| crystal | case | functional | remark | result |
|---|---|---|---|---|
| GaN (P63mc) with Si on 1.39% of the N sites (6.1×10²⁰ cm⁻³) | periodic array of neutral dopants, at the undoped r2SCAN lattice, no spin-orbit coupling | LAK on r²SCAN geometries | not checked against measurements; the valence band edge is ill-defined | doping-induced shift of the lowest level of the split valence band edge (majority spin) -0.068 eV; spectral weight of the lowest component of the split valence band maximum in the majority-spin channel 73 %; dopant-induced shift ΔE of the second-lowest sublevel of the majority-spin valence-band edge 0.647 eV; majority-spin spectral weight of the second-lowest VBM sublevel 17 % |
| 3C-SiC crystal (F-43m) with 1.5×10²¹ indium atoms per cubic centimeter incorporated on 3.12% of its silicon sites | periodic array of neutral dopants, at the undoped r2SCAN lattice, no spin-orbit coupling | r2SCAN | not checked against measurements; its carriers are neither clearly free nor bound; the valence band edge is ill-defined | doping-induced valence-band-edge shift ΔE_v for the lowest split component (minority spin) -0.392 eV; spectral weight of the lowest-energy component of the split valence band maximum in the minority-spin channel 33 %; shift of the second-lowest minority-spin VBM-derived level upon doping 0.252 eV; minority-spin spectral weight of the second-lowest level of the split valence band edge 63 % |
| ZnO (space group P63mc) doped with 2.6×10²¹ cm⁻³ Ga (6.25% of the Zn sublattice) | periodic array of neutral dopants, at the undoped r2SCAN lattice, no spin-orbit coupling | LAK on r²SCAN geometries | not checked against measurements | doping shift ΔE_v of the lowest-energy component of the split VB edge -0.591 eV; spectral weight w of the lowest-lying state split from the VB edge 9 %; dopant-induced energy shift of the second-lowest-lying state split from the valence-band edge -0.035 eV; SW of the 2nd-lowest VBM sublevel 80 % |
| In-substituted 4H-SiC (P63mc, 6.25% of Si atoms replaced, dopant density 3.0×10²¹ cm⁻³) | periodic array of neutral dopants, site beside 4 C (hexagonal), at the undoped r2SCAN lattice, site symmetry 3m, no spin-orbit coupling | HSE06 on r²SCAN geometries | not checked against measurements; another form is close in energy, and other methods may prefer it; its carriers are neither clearly free nor bound; the valence band edge is ill-defined | doping-induced shift of the lowest level of the split valence band edge (majority spin) -0.340 eV; spectral weight of the lowest component of the split valence band maximum in the majority-spin channel 41 %; dopant-induced shift ΔE of the second-lowest sublevel of the majority-spin valence-band edge 0.330 eV; majority-spin spectral weight of the second-lowest VBM sublevel 51 % |
| GaN (P63mc) with Te on 1.39% of the N sites (6.1×10²⁰ cm⁻³) | periodic array of neutral dopants, at the undoped r2SCAN lattice, no spin-orbit coupling | LAK on r²SCAN geometries | not checked against measurements | doping shift ΔE_v of the lowest-energy component of the split VB edge -0.155 eV; spectral weight w of the lowest-lying state split from the VB edge 12 %; dopant-induced energy shift of the second-lowest-lying state split from the valence-band edge 0.065 eV; SW of the 2nd-lowest VBM sublevel 81 % |
| N-doped SiGe (F-43m, 7.3×10²⁰ cm⁻³, 3.12% of Ge sites substituted) | ordered alloy, periodic array of neutral dopants, at the undoped r2SCAN lattice, site symmetry 3m, no spin-orbit coupling | r2SCAN | not checked against measurements | doping-induced valence-band-edge shift ΔE_v for the lowest split component (minority spin) -0.079 eV; spectral weight of the lowest-energy component of the split valence band maximum in the minority-spin channel 60 %; shift of the second-lowest minority-spin VBM-derived level upon doping -0.037 eV; minority-spin spectral weight of the second-lowest level of the split valence band edge 26 % |
| Tl-doped SiGe (F-43m, 7.3×10²⁰ cm⁻³, 3.12% of Si sites substituted) | ordered alloy, periodic array of neutral dopants, at the undoped r2SCAN lattice, no spin-orbit coupling | LAK on r²SCAN geometries | not checked against measurements | doping shift ΔE_v of the lowest-energy component of the split VB edge -0.650 eV; spectral weight w of the lowest-lying state split from the VB edge 18 %; dopant-induced energy shift of the second-lowest-lying state split from the valence-band edge 0.245 eV; SW of the 2nd-lowest VBM sublevel 80 % |
| Tl-doped SiGe (F-43m, 7.3×10²⁰ cm⁻³, 3.12% of Ge sites substituted) | ordered alloy, periodic array of neutral dopants, at the undoped r2SCAN lattice, no spin-orbit coupling | r2SCAN | not checked against measurements | doping shift ΔE_v of the lowest-energy component of the split VB edge -0.767 eV; spectral weight w of the lowest-lying state split from the VB edge 11 %; dopant-induced energy shift of the second-lowest-lying state split from the valence-band edge 0.191 eV; SW of the 2nd-lowest VBM sublevel 87 % |